With MACE-MPA-0 (machine-learned potential), we obtain for Zn_Al (2-fold site) in hexagonal BaNi₂Al₉ [P6/mmm] (1 in 18) a substitution energy of 0.19 eV.
With r2SCAN, we obtain for S_N in pyrite-type GeN₂ (1 in 16) a substitution energy of 4.27 eV.